Computed values

zinc-blende ZnS (F-43m), -3% biaxial strain in the (001) plane, other dimensions held
functional: DFT (PBEsol)
remark: doubtful
mean in-plane stress, positive in tension: -6.144 GPa